DFT results

Cl substituting for S in LiTlSSe (space group C2) (1 in 10) was studied in HSE06 (remark: doubtful: the cell may not be fully relaxed), where its calculated largest Eg near the Fermi energy equals 1.668 eV.
Within PBEsol, the (010) facet of NbLi2O3 (space group C2/m, #12) (film thickness 4.4 Å) is found to have a surface energy of 1.84 J/m^2.
The (001) facet of TaTiB3 (space group Cmcm, #63) (film thickness 7.7 Å) was studied in r2SCAN+SOC, where its average DOS within approximately ±0.2 eV of the Fermi level equals 0.367 states/eV per atom.
The (110) facet of CoTa (space group Cmcm, #63) (film thickness 4.2 Å) was studied in vdW-DF2, where its electron work function equals 4.35 eV.
Within HSE06, the (001) facet of Sn6Ru4Sc (space group I-42m, #121) (film thickness 14.6 Å) is found to have an average DOS within approximately ±0.2 eV of the Fermi level of 0.312 states/eV per atom.
Ag2SiSTe2 (space group Cmc2_1, #36) was studied in r²SCAN, where its calculated bandgap energy equals 0.82 eV.
Within HSE12, the (101) surface of Sc5Ru4Au (space group P4/mmm) (9.4 Å film) (remark: doubtful: it includes the strain energy of another functional's geometry) is found to have a surface energy of 2.22 J/m^2.
Within r2SCAN+SOC, an In_Cu center in rhombohedral CuLaO3 (substituted fraction x = 1/8) is found to have an average DOS within approximately ±0.4 eV of the Fermi level of 0.257 states/eV per atom.
A Cl_I center in a sheet of ZrS2I2 (substituted fraction x = 1/12) was studied in HSE12, where its calculated largest Eg near the Fermi energy equals 2.743 eV and its calculated HOMO-LUMO energy gap ΔEHL equals 2.743 eV.
Within HSE06, a neutral V_Sr center (site 1 of 2) in Sr4N2BrI (space group R-3m, #166) (supercell size: 32 atoms) is found to have a calculated largest Eg near the Fermi energy of 1.297 eV, a calculated HOMO-LUMO energy gap ΔEHL of 0.099 eV, a total magnetization of the cell of 2 μB and a maximum atom-resolved spin moment of 0.632 μB.
A Cs_Fr center in Fr2HCl (space group R-3m, #166) (substituted fraction x = 1/14) was studied in r²SCAN, where its lattice constant a equals 4.823 Å, its c-axis lattice parameter equals 23.92 Å, its avg. dopant–NN distance (6 neighbors) equals 3.390 Å and its change in cell volume per atom equals -0.424 %.
Within r²SCAN, the (110) facet of Sn2Ni3Sb (space group Cmcm, #63) (film thickness 11.8 Å) is found to have an electron work function of 4.61 eV.